Simulation summary

Task: estimate the DD-r2SCAN result for nitrogen at an interstitial site in zinc blende SiC (total magnetization (μB): 1 for q = +2, 0 for q = +1) (remark: the spin is unsure; a lower electronic state was found; such values missed their lab check).
Answer: emission FWHM at 0 K for electron capture in charge state +2 0.47 eV

Q: What does rev-vdW-DF2 give for the band of the Si-H stretch of SiH bonded to three Si (one mode per cell) at the reacting site after the step AsH3(g) → AsH2* + H* (at an adatom and the nearest rest atom (bare Si and bare Si)) on clean Si(111)-2×2 with adatoms (1.5 nm² cell) (remark: the product may have lower forms)?
A: The band position (harmonic approximation) is 2073 cm^-1.

Task: estimate the DFT-PBEsol result for the band of the antisymmetric N-H stretch of NH2 bonded to Si (2 modes per cell) at the reacting site after the step N-H* + HfCl4 → N-HfCl3* + HCl on β-Si3N4(10-10) with 4.5 NH2 and 4.5 NH per nm² (1.3 nm² cell) (remark: the product may have lower forms).
Answer: average length of the stretching bonds 1.020 Å

Task: estimate the r2SCAN+rVV10 result for a bilayer of GaSe-type In2SeTe (Se-In-In-Te from the bottom) sliding from AbbA BaaB to AbbA CbbC stacking (stacking order: bottom → top, anions: uppercase) (remark: not checked against measurements).
Answer: magnitude of the electrostatic potential step across a lone GaSe-type In2SeTe layer on this lattice 0.290 V, change in the electrostatic potential jump, upper minus lower vacuum -1.2 mV, switchable 2D polarization (half the absolute change in out-of-plane dipole moment per unit area) 0.005 pC/m, interlayer binding energy (in AbbA CbbC stacking) 14.62 meV/Å², barrier to interlayer sliding starting from AbbA CbbC stacking 20.51 meV per unit cell and sliding barrier per area (out of AbbA CbbC stacking) 1.372 meV/Å²

Q: What does DFT-PBEsol give for the band of the Sn-O stretch of O bonded to Ga, In and Sn (mixed with the In-O stretch of O bonded to Ga, In and Sn; Ga-O stretch of O bonded to Ga, In and Sn; one mode per cell) at the reacting site after the step O-SnMe3* + H2O → O-SnMe2(OH)* + CH4 (earlier: SnMe4 binds at O-H and loses Me as CH4) on amorphous InGaZnO4 with 6.9 OH per nm² (1.2 nm² cell) (remark: such values missed their lab check in r2SCAN+rVV10; one small patch, and a learned potential made the glass; another conformer than in r2SCAN+rVV10; the product may have lower forms)?
A: The band position (harmonic approximation) is 487 cm^-1.

Q: What does PBEsol with a finer k-mesh on r2SCAN+rVV10 geometries give for a shorted capacitor of tetragonal (P4mm) PbZr0.5Ti0.5O3 (001) between TiC(001) electrodes (16 cation planes thick, ending in (Zr,Ti)O2 below and PbO above, ordered alloy, rock-salt TiC strained to fit the film, abrupt single-domain model, polarized toward the top interface) (remark: the same calculation in HSE06 missed its lab check; the electrode is strained by up to 7.7%; carriers spilled into the film in r2SCAN+rVV10, so barriers and fields reflect a pinned band edge, not the interface)?
A: The E_C − E_F at the interface that the polarisation points away from is 0.78 eV, the conduction-band offset from the electrode Fermi level (P toward the interface) is -0.13 eV, the hole SBH at the interface on the tail side of the polarization vector is 1.63 eV and the hole Schottky barrier height with polarization pointing toward the interface is 2.54 eV.

Task: estimate the r2SCAN+rVV10 result for the reaction 1/2 S2(g) → S(surface) on initially bare NiSi(010), in the setting Pnma, whose b is the shortest axis, after adsorbing 14.2 S per nm² (1.13 nm² cell) (remark: not checked against measurements; a rebuilt layer, which a real surface needn't reach; the starting surface has a lower form).
Answer: mean energy of reaction for building up this coverage from zero -1.95 eV and coverage-averaged reaction energy, 10.6 nm⁻² → this coverage -1.68 eV

Q: What does DFT (r2SCAN) give for an O atom (bonded to 3 In and 1 Zn; 2.89 Å from the defect) at interstitial H (charge -1; as a hydroxyl; nearest metals In at 2.5 Å, In at 2.6 Å, In at 2.7 Å, In at 2.7 Å and In at 3.0 Å) in amorphous In-Ga-Zn oxide (In:Ga:Zn = 10:1:1) (remark: such values missed their lab check; a learned potential made the glass; it may ionize in a larger cell; metals trap two of the electrons, and in HSE06 such forms are almost never as stable as charge +1; includes a lasting rearrangement of the glass)?
A: The ¹⁷O quadrupole coupling C_Q (eQV_zz/h) is 3.40 MHz and the electric-field-gradient (EFG) asymmetry η is 0.46.

Task: estimate the r2SCAN+rVV10 result for the band of the rock of CH3 bonded to Ir (2 modes per cell) at the reacting site before the step Me* → CH2* + H* (earlier: Me is adsorbed alone) on pristine Ir(111) (cell area 1.0 nm²) (remark: such values missed their lab check in r2SCAN+rVV10).
Answer: ω_harm (intensity-weighted mean) 763 cm^-1 and vibrational wavenumber in the harmonic approximation with hydrogen exchanged for deuterium 563 cm^-1

Task: estimate the HSE06 on r2SCAN+rVV10 geometries result for vacancy-compensated Ba-doped ZrO₂ (monoclinic, P21/c) with 6.25% Ba on cation sites and 3.12% vacancies on O sites (lattice-matched to the polar phase's (001) plane under -2% biaxial strain, own minimum-energy orientation, cation disorder from a single Zr₃₀Ba₂O₆₂ SQS) (remark: not checked against measurements).
Answer: highest occupied level relative to that of the polar Pca2_1 film, aligned at the anions -0.13 eV and CBM relative to the polar Pca21 film's CBM, anion-aligned -0.05 eV

Task: estimate the r2SCAN+rVV10//rev-vdW-DF2 result for SiHCl3 adsorbed on Si-terminated CoSi2(111) precovered with 2.7 Me-amd per nm² (1.49 nm² cell, Me-amd: N,N'-dimethylacetamidinate) (remark: the same calculation in rev-vdW-DF2 missed its lab check on clean surfaces; the layer has a lower arrangement that the search missed; the clean surface's cell may differ in width).
Answer: change in adsorbate binding energy from the clean surface (positive = weakened, negative = strengthened) -0.04 eV

Task: estimate the RPBE on r2SCAN geometries result for vacancy-mediated iron diffusion in ZrN (No. 225) (substitutional on the Zr site, paired with V_Zr) (remark: the same calculation in r2SCAN missed its lab check).
Answer: diffusion activation energy at constant vacancy concentration 2.63 eV

Q: What does DFT (r2SCAN) give for an O atom (bonded to 1 In and 2 Ga; 3.23 Å from the defect) at an O vacancy (charge 0; the missing O was bonded to 1 In, 1 Ga and 1 Zn; nearest metals Ga at 1.7 Å, Zn at 1.7 Å, In at 2.9 Å, Ga at 3.1 Å and Ga at 3.2 Å) in amorphous multicomponent oxide with In, Ga and Zn cations in a mole ratio of 1:2:1 (remark: such values missed their lab check; a learned potential made the glass; includes a lasting rearrangement of the glass)?
A: The ¹⁷O quadrupole coupling C_Q (eQV_zz/h) is 6.68 MHz and the electric-field-gradient (EFG) asymmetry η is 0.15.

Task: estimate the r2SCAN+rVV10//rev-vdW-DF2 result for the reaction 3 Al(C2H5)3(g) + 2 NiCp(NO)(g) → Ni2Al3(s) + 2 CH2CHCHCH2(g) + 6 C2H4(g) + 3 C2H6(g) + 2 CO(g) + 1/2 H2(g) + N2(g) (remark: this method missed its lab check, putting depositions too far uphill).
Answer: electronic energy change of the reaction, ΔE -1.64 eV, ΔG at 200 °C with each gas at 1 bar -8.42 eV, ΔG at 300 °C with each gas at 1 bar -9.71 eV and ΔG at 400 °C with each gas at 1 bar -10.98 eV

Task: estimate the r2SCAN ΔSCF result for the metal atom (of those within 4 Å) whose 1s level changes most at an O vacancy (charge +2) in amorphous multicomponent oxide with In, Ga and Zn cations in a mole ratio of 2:1:2 (remark: not checked against measurements; a learned potential made the glass; without the cell's charged background, about 0.2 eV higher per unit of positive charge; some sites include a lasting rearrangement of the glass).
Answer: Zn 2p core-level shift (CLS) averaged over the 3 sites with 3 O as bonded neighbours and referenced to the mean Zn binding energy in the defect-free film 0.93 eV and Zn 2p core-level shift (CLS) averaged over the 9 sites with 4 O as bonded neighbours and referenced to the mean Zn binding energy in the defect-free film 0.10 eV

Task: estimate the DFT (r2SCAN) result for Ni substituting for W at the (114)[1-10] symmetric tilt grain boundary in C11b WSi2 (substituting on the most open W site, one solute atom per 0.82 nm²) (remark: not checked against measurements).
Answer: bulk-to-segregation-site energy difference for the solute, substitutional in bulk WSi₂ as reference (negative = exothermic segregation) -1.43 eV

Q: What does DFT (r2SCAN) give for Ge on La's site next to a vacancy of La in hexagonal La2O3 (P-3m1) (charge -2) (remark: such values missed their lab check, which had only other elements)?
A: The La 3d binding energy shift relative to defect-free bulk in the initial-state approximation (single atom 3.2 Å from the defect centre) is -0.12 eV, the La 3d binding energy shift relative to defect-free bulk in the initial-state approximation (single atom 3.3 Å from the defect centre) is -0.11 eV and the La 3d binding energy shift relative to defect-free bulk in the initial-state approximation (single atom 5.9 Å from the defect centre) is -0.51 eV.

Q: What does DFT (r2SCAN) give for a Ga atom (bonded to 4 O; 3.74 Å from the defect) at an O vacancy (charge +2; the missing O was bonded to 2 Ga and 1 Zn; nearest metals Ga at 1.9 Å, Zn at 2.1 Å, Ga at 2.6 Å, Ga at 3.2 Å and Zn at 3.3 Å) in amorphous multicomponent oxide with In, Ga and Zn cations in a mole ratio of 1:3:2 (remark: such values missed their lab check; a learned potential made the glass)?
A: The NQCC C_Q for Ga-71 is 17.7 MHz and the electric-field-gradient (EFG) asymmetry η is 0.33.

Task: estimate the HSE06 on r2SCAN geometries result for an O atom (bonded to 3 Ga; 2.88 Å from the defect) at an O vacancy with one H 4.3 Å away (charge +1; as H on metal; the missing O was bonded to 1 In and 2 Ga; the metals nearest to the vacant site are Ga at 1.9 Å, In at 2.0 Å, Ga at 2.3 Å, In at 2.9 Å and Ga at 3.5 Å) in amorphous In-Ga-O with In:Ga = 1:2 (remark: such values missed their lab check; a learned potential made the glass).
Answer: ¹⁷O quadrupole coupling C_Q (eQV_zz/h) 5.04 MHz

Q: What does HSE06 on r2SCAN geometries give for an O atom (bonded to 3 In and 1 Ga; 3.96 Å from the defect) at interstitial H (charge -1; as a hydroxyl; nearest metals Ga at 2.4 Å, In at 2.5 Å, In at 2.7 Å, In at 2.9 Å and In at 3.0 Å) in amorphous In-Ga-O with In:Ga = 2:1 (remark: such values missed their lab check; a learned potential made the glass; the structure isn't a minimum in HSE06; it may ionize in a larger cell; metals trap two of the electrons, and in HSE06 such forms are almost never as stable as charge +1)?
A: The ¹⁷O quadrupole coupling C_Q (eQV_zz/h) is 3.86 MHz.

Task: estimate the B3LYP-D4/C-PCM result for the second transition state in the aqueous cleavage of the Si-O bond of Si(OSiH3)2(O⁻)-OSiH3 (a cluster model of SiO2 in an alkali) by H3PO4 (3 further explicit waters, etchant at 1 mol/L, associative path; at this point: Si-O breaks and H transfer).
Answer: Si–O(leaving group) distance 2.187 Å and unsigned wavenumber of the imaginary mode 86 cm^-1

Task: estimate the TASK result for B on Si's site near the interface of SiO2 on the polar faces of 4H-SiC (1.5 Å into the amorphous SiO2 from interface 2, the C face, (000-1), of 4H-SiC against SiO2, at a site bonded to 1 C + 3 O) (remark: one site in one model; the same calculation in HSE06 missed its lab check).
Answer: Fermi level above the 4H-SiC VBM at which charge states 0 and -1 have equal formation energy 0.95 eV

Task: estimate the r2SCAN+rVV10 result for single Cs atom on unsupported 1H-phase WS₂ monolayer with a W vacancy and three of the S atoms bonded to it also missing, cut from the upper face (adsorbed state reached from the upper face, periodic substrate layer of 77 atoms).
Answer: HOMO energy relative to the vacuum level on the atom's side -4.33 eV and lowest unoccupied molecular orbital (LUMO) energy with respect to the vacuum on the atom's side of the sheet -3.99 eV

Task: estimate the LAK on r2SCAN geometries result for an In atom (bonded to 5 O; 3.08 Å from the defect) at interstitial H (charge +1; as a hydroxyl; nearest metals In at 2.6 Å, In at 2.8 Å, In at 2.9 Å, In at 2.9 Å and In at 3.1 Å) in amorphous In-Zn oxide (In:Zn = 5:1) (remark: such values missed their lab check, which had only other elements; a learned potential made the glass).
Answer: indium-115 quadrupolar coupling C_Q -159 MHz

Task: estimate the DFT (r2SCAN) result for substitutional C on the O site near the amorphous Al₂O₃/bixbyite In₂O₃(001) interface (in the amorphous Al₂O₃, 0.4 Å away from interface 1) (remark: one site in one model; a metastable level in HSE06; includes a wider rearrangement of the stack; the same calculation in HSE06 missed its lab check).
Answer: position of the +5/+4 defect level above the bixbyite In₂O₃ valence band maximum 0.34 eV and position of the 0/-1 defect level above the bixbyite In₂O₃ valence band maximum 1.57 eV

Q: What does hybrid DFT (HSE06) give for an O vacancy near the interface of amorphous La2O3 on amorphous HfO2 (4.9 Å into the amorphous La2O3 from interface 1, at a site bonded to 4 La) (remark: one site in one model)?
A: The total spin magnetisation in charge state 0 is 0.00 Bohr magnetons, the minimum lanthanum–lanthanum separation across the vacancy in the 0 charge state is 3.78 Å and the Hirshfeld spin population of the most spin-polarized atom, La, charge state 0 is -0.09 Bohr magnetons.

Task: estimate the PBEsol ΔSCF on r2SCAN+rVV10 geometries result for an N atom (in C9H17N2O3Zr; bonded to 2 C and Zr, and to Zr of the surface; one of 2 alike) of the adsorbed product of the step O-Zr(C5H5)(NMe2)2* + O3 → O-Zr(C5H5)(NMe2)(NMeCH2-OOOH)* (earlier: ZrCp(NMe2)3 binds at O-H and loses NMe2 as HNMe2) on hydroxylated monoclinic ZrO2(-111), with 4.5 bridging OH per nm² (coverage 0.75 per nm²) (remark: not checked against measurements; the product may have lower forms).
Answer: nitrogen 1s core-level binding-energy shift relative to gas-phase CpZr(NMe2)3 N bonded to 2 C and Zr, averaged over 3 atoms -0.11 eV

Q: What does HSE06 (partly with r2SCAN force constants) + T-matrix and Boltzmann transport give for Ba on C's site in C (Fd-3m) (charge +2, 2 unpaired electrons, no free-carrier scattering, 1e20 defects/cm³) (remark: the same calculation in r2SCAN missed its lab check on dopants that give free carriers; leaves out scattering by the defect's spin or reorientation; from a small supercell, whose images affect the defect strongly)?
A: The mode-averaged phonon scattering rate at 4 THz due solely to defect-induced mass disorder is 8.9 ns⁻¹, the mode-averaged phonon scattering rate at 6 THz due solely to defect-induced mass disorder is 220 ns⁻¹, the mode-averaged phonon scattering rate at 8 THz due solely to defect-induced mass disorder is 730 ns⁻¹, the mode-averaged phonon scattering rate at 12 THz due solely to defect-induced mass disorder is 96 ns⁻¹, the mode-averaged phonon scattering rate at 16 THz due solely to defect-induced mass disorder is 59 ns⁻¹ and the mode-averaged phonon scattering rate at 24 THz due solely to defect-induced mass disorder is 75 ns⁻¹.

Q: What does r2SCAN+rVV10 give for one N2 molecule in glassy Ta₃N₅ (at rest in the lowest-energy site of one cell, centered 2.54 Å from the nearest atom of the pristine glass, shortest contact N–Ta 2.33 Å) (remark: a learned potential made the glass; bonds of the glass change; for the intact gas, which may also react with the glass)?
A: The ω_harm of the guest (highest mode, fixed host) is 2390 cm^-1, the 2nd highest harmonic normal-mode frequency of the gas species with the glass network fixed is 380 cm^-1, the 3rd highest harmonic frequency of the guest (host atoms fixed) is 350 cm^-1, the 4th largest harmonic wavenumber of the guest species with the host immobilized is 270 cm^-1, the 5th largest harmonic wavenumber of the guest species with the host immobilized is 250 cm^-1 and the 6th largest harmonic wavenumber of the guest species with the host immobilized is 190 cm^-1.

Q: What does optB88-vdW//rev-vdW-DF2 give for the splitting of surface-bound SiBrI₃ into surface-bound SiI₃ and one bromine adatom on the silicon/titanium-terminated (131) face of C54 TiSi₂ (a-axis shortest, c-axis longest) (remark: the same calculation in rev-vdW-DF2 missed its lab check; it probably has a faster way to split; only an estimate, as no saddle converged; a reactant or product has no intact minimum)?
A: The transition-state energy referenced to the vapor-phase reactant is -2.87 eV.

Q: What does r2SCAN+rVV10 give for a 4-atom Mg cluster on monolayer MoSe2 (lowest flat-lying form)?
A: The closest Mg···Mg contact within the cluster is 3.11 Å, the d_min to surface Se is 2.82 Å, the cluster net charge from Bader analysis is 2.57 e, the total Hirshfeld spin moment of the cluster is 0.0 Bohr magnetons and the adhesion energy relative to the free cluster frozen in its supported geometry (positive = bound) is 2.37 eV.

Q: What does transition-state theory on RPBE//r2SCAN+rVV10 give for the ligand transfer F* + SiHCl(CH3)2 → Cl* + SiHF(CH3)2, which hands Cl to a top Ga atom (originally bonded to 5 F) on GaF₃ in the amorphous phase (1.39 nm² surface cell) (remark: r2SCAN+rVV10 missed its lab check on barriers; one site of one small amorphous model)?
A: The log10 of the rate per vacant site in s⁻¹ for barrier crossing from the gas phase, 1 Torr and 150 °C is -6.6, the log10 of the rate per vacant site in s⁻¹ for barrier crossing from the gas phase, 1 Torr and 250 °C is -5.2 and the log10 of the rate per vacant site in s⁻¹ for barrier crossing from the gas phase, 1 Torr and 350 °C is -4.3.